First-principles data

## Ba₃MnSb₂O₉ in P-3m1, Bi dopant on a Sb site, 1 of 4 replaced
GGA-PBEsol results
substitutional energy: 0.63 eV

## ZrRhCuIn, (110)-oriented film, around 9 angstroms thick, outermost copper swapped out for cobalt
DFT-LDA results
mean density of states in a window of roughly ±0.2 eV centred on EF: 0.757 states/eV per atom

## pilsenite (Bi₄Te₃), Be dopant on a Bi site (3-fold site), 1 of 16 replaced
r²SCAN+SOC results
remark: doubtful: it includes the strain energy of another functional's geometry
substitutional energy: 1.89 eV

## Mn2Ga2Sn in P-3m1, (10-10) surface, 11.3 Å film
DFT-LDA results
mean density of states in a window of roughly ±0.2 eV centred on EF: 0.768 states/eV per atom
spin polarization P close to the Fermi level: -42.84 %
maximum spin magnetic moment on a single atom: 3.788 Bohr magnetons